DFT results

- amorphous WO₃ with 4.1 × 10¹⁴ OH/cm² (model of W native oxide), reaction O-H* + HfCl4 → O-HfCl3* + HCl at a full inhibitor layer of trimethoxy(propyl)silane (bound by Si(nPr)(OMe)3 + H* → SiC5H13O2* + CH4O; 2.0 per nm²), 1.46 nm² cell: rev-vdW-DF2//r²SCAN+rVV10 (remark: not checked against measurements; one patch of a glass that a learned potential made) reaction energy from the separated reactants to the adsorbed products -0.17 eV, ΔE, separated reactants → separated products 0.07 eV
- bare cubic TaN(100), distorted, reaction Ru(chd)(CO)3 → RuC9H8O3* (in which its C bonds to the surface's N; Ru(chd)(CO)3 = tricarbonyl(1,3-cyclohexadiene)ruthenium), 1.54 nm² cell: RPBE//r²SCAN+rVV10 (remark: not checked against measurements; a structure isn't fully relaxed; its electronic state is in doubt; the ideal slab's distortion is peculiar to this cell) reaction energy from the separated reactants to the adsorbed products -0.23 eV
- amorphous HfO2 with 6.7 OH per nm², reaction [C4H9S]* + HfCp(OMe)3 → OMe* + [C4H9S]Hf(C5H5)(OMe)2 (HfCp(OMe)3 = (cyclopentadienyl)trimethoxohafnium) at a full inhibitor layer of butanethiol (bound by BuSH + OH* → C4H9S* + H2O; 3.3 per nm²), 1.19 nm² cell: rev-vdW-DF2//r²SCAN+rVV10 (remark: not checked against measurements; one patch of a glass that a learned potential made) ΔE, separated reactants → separated products 0.09 eV
- hydroxylated monoclinic ZrO2(-111), with 4.5 bridging OH per nm², carrying the product of O-H* + Mo(MeCp)(CO)2(NO) → O-Mo(CO)2(NO)* + MeCpH, reaction Mo(CO)2(NO)* + H2 → Mo(CO)(NO)(H2)* + CO (with further changes of bonds, with the co-reactant's H-H bond parted), 1.33 nm² cell: HSE06-D3(BJ)//r²SCAN+rVV10 (remark: not checked against measurements; other bonds change too; the reference surface relaxed to a lower form) ΔE, separated reactants → separated products 0.97 eV, by-product desorption energy 0.24 eV
- bare (0001) face of ruthenium, reaction Ru(tmm)(CO)3 → C7H5O3Ru* + H* (by C-H scission; Ru(tmm)(CO)3 = tricarbonyl(trimethylenemethane)ruthenium) at a full inhibitor layer of butanoic acid (bound by nPrCOOH → C4H7O2* + ½ H2; 6.3 per nm²), less one molecule per cell,, 1.57 nm² cell: r²SCAN+rVV10 (remark: not checked against measurements; the inhibitors move aside, over an unknown barrier) reaction energy from the separated reactants to the adsorbed products 0.64 eV
- amorphous Al₂O₃ with 7.2 OH/nm², reaction [C6H5FN]* + MoCl5 → Cl* + [C6H5FN]MoCl4 at a full inhibitor layer of FC6H4NH2 (bound by FC6H4NH2 + OH* → C6H5NF* + H2O; 3.6 per nm²), 1.11 nm² cell: HSE06-D3(BJ)//r²SCAN+rVV10 (remark: not checked against measurements; in the adsorbed product the ligand only bridges to the surface; one patch of a glass that a learned potential made; the slab has a lower form) reaction energy from the separated reactants to the adsorbed products 0.46 eV
- SiO₂(101) in the α-cristobalite phase functionalized with Si-H groups at 4.9 nm⁻², reaction Si-H* + Hf(MeCp)2Me(OMe) → Si-Hf(MeCp)2(OMe)* + CH4 (Hf(MeCp)2Me(OMe) = methoxo(methyl)bis(methylcyclopentadienyl)hafnium), 1.63 nm² cell: rev-vdW-DF2//r²SCAN+rVV10 (remark: not checked against measurements) reaction energy from the separated reactants to the adsorbed products -0.95 eV, ΔE, separated reactants → separated products -0.80 eV, by-product desorption energy 0.15 eV
- amorphous MoO₃, OH coverage 4.1 nm⁻² (native MoOx model), reaction O-H* + MoCl5 → O-MoCl4* + HCl at a full inhibitor layer of pyridine (bound by pyridine → C5H4N* + H*; 2.0 per nm²), less one molecule per cell,, 1.46 nm² cell: optB88-vdW//r²SCAN+rVV10 (remark: not checked against measurements; a structure isn't fully relaxed; one patch of a glass that a learned potential made) ΔE, separated reactants → separated products -1.08 eV
- dimerized Si(100)-(2×1) slab bearing one NH₂ per dimer along one side of the row and one H per dimer along the other, reaction N-H* + MoO2Cl2 → N-MoO2Cl* + HCl, 1.18 nm² cell: optB88-vdW//r²SCAN+rVV10 (remark: not checked against measurements) ΔE, separated reactants → separated products -0.09 eV
- amorphous Ta2O5 with 4.7 OH per nm², carrying the product of O-H* + RuCpEt(CO)2 → O-Ru(C5H5)(CO)2* + C2H6, reaction Ru(C5H5)(CO)2* + H2 → RuH(CO)2* + CpH, 1.27 nm² cell: r²SCAN+rVV10 (remark: not checked against measurements; one patch of a glass that a learned potential made; the slab has a lower form) ΔE, separated reactants → separated products 1.00 eV
- pristine TiC(100), reaction RuO4 → RuO3* + O*, 1.21 nm² cell: rev-vdW-DF2//r²SCAN+rVV10 (remark: not checked against measurements) reaction energy from the separated reactants to the adsorbed products -4.61 eV
- GaN(0001) with 0.75 ML OH + 0.25 ML H₂O on the surface Ga atoms, reaction Mo(CO)6 → Mo(CO)5* + CO, 1.05 nm² cell: ωB97M-V//r²SCAN+rVV10 (remark: not checked against measurements; the polar slab has an unscreened field; the slab has a lower form) reaction energy from the separated reactants to the adsorbed products 0.20 eV, ΔE, separated reactants → separated products 0.39 eV, by-product desorption energy 0.19 eV
- bare (100) face of copper, reaction Hf(NMe2)4 → C8H23HfN4* + H* (by C-H scission; Hf(NMe2)4 = tetrakis(dimethylamido)hafnium) at a full inhibitor layer of butanethiol (bound by BuSH → C4H9S* + ½ H2; 5.9 per nm²), less one molecule per cell,, 1.01 nm² cell: optB88-vdW//r²SCAN+rVV10 (remark: not checked against measurements; a product has no bond to the surface, and might desorb; the reference layer relaxed to a lower form) reaction energy from the separated reactants to the adsorbed products 0.49 eV
- H-covered Si₀.₅Ge₀.₅(100)-(2×1) in which both atoms of every dimer carry one H each, reaction Si-H* + SiCl4 → Si-Cl* + SiHCl3, 1.22 nm² cell: ωB97M-V//r²SCAN+rVV10 (remark: not checked against measurements; one random arrangement of the alloy) reaction energy from the separated reactants to the adsorbed products -0.49 eV, ΔE, separated reactants → separated products -0.10 eV, by-product desorption energy 0.39 eV
- a-Si₃N₄ surface bearing 4.3 NH₂ groups and 4.3 NH groups per nm², reaction N-H* + MoO2Cl2 → N-MoO2Cl* + HCl at a full inhibitor layer of octylphosphonic acid (bound by OctPO3H2 + NH2* → PC8H18O3* + NH3; 4.3 per nm²), less one molecule per cell,, 1.16 nm² cell: HSE06-D3(BJ)//r²SCAN+rVV10 (remark: not checked against measurements; its edge-sharing tetrahedra may be unusually reactive; one patch of a glass that a learned potential made; the reference layer relaxed to a lower form; the slab has a lower form) reaction energy from the separated reactants to the adsorbed products 0.01 eV
- wurtzite CoO(0001) with 5.7 bridging OH per nm² (a model of cobalt's native oxide), reaction [C4H9O3P]H* + MoCl5 → [C4H9O3P]MoCl4* + HCl at a full inhibitor layer of butylphosphonic acid (bound by BuPO3H2 → PC4H10O3* + H*; 2.8 per nm²), 1.40 nm² cell: HSE06-D3(BJ)//r²SCAN+rVV10 (remark: not checked against measurements; a chelated product may be lower) reaction energy from the separated reactants to the adsorbed products -0.81 eV
- amorphous InGaZnO₄ with 6.9 OH/nm², reaction O-H* + Hf(MeCp)2Me(OMe) → O-Hf(MeCp)2(OMe)* + CH4 (Hf(MeCp)2Me(OMe) = methoxo(methyl)bis(methylcyclopentadienyl)hafnium), 1.16 nm² cell: HSE06-D3(BJ)//r²SCAN+rVV10 (remark: not checked against measurements; one patch of a glass that a learned potential made; the slab has a lower form) reaction energy from the separated reactants to the adsorbed products -2.46 eV, ΔE, separated reactants → separated products -2.41 eV, by-product desorption energy 0.05 eV
- TiN(111), with a full layer of O in the places of the next N, and H on one O in three, carrying the product of O-H* + Ru(tmm)(CO)3 → O-Ru(CO)3(tmm·H)*, reaction Ru(CO)3(tmm·H)* + H2 → RuH(CO)3* + tmm·H2, 0.93 nm² cell: optB88-vdW//r²SCAN+rVV10 (remark: not checked against measurements; the precursor's own reaction is doubtful; the reference surface relaxed to a lower form) ΔE, separated reactants → separated products 1.08 eV, energy of the separated products relative to the separated reactants, with surface annealing 0.06 eV
- bare (111) face of rhodium, reaction C4H9S* → C4H8 + SH* at a full inhibitor layer of butanethiol (bound by BuSH → C4H9S* + ½ H2; 7.0 per nm²), 0.99 nm² cell: r²SCAN+rVV10 (remark: this method missed its lab check on layers' densities and losses; r2SCAN+rVV10's magnetism here may be an artefact) reaction energy to the adsorbed products 0.78 eV, reaction energy ΔE, products fully separated 1.24 eV, by-product desorption energy 0.47 eV
- bare (110) face of molybdenum, reaction ZnEt2 → ZnEt* + Et* (ZnEt2 = diethylzinc) at a full inhibitor layer of butanethiol (bound by BuSH → C4H9S* + ½ H2; 5.9 per nm²), 1.54 nm² cell: optB88-vdW//r²SCAN+rVV10 (remark: not checked against measurements; the inhibitors move aside, over an unknown barrier) reaction energy from the separated reactants to the adsorbed products 0.78 eV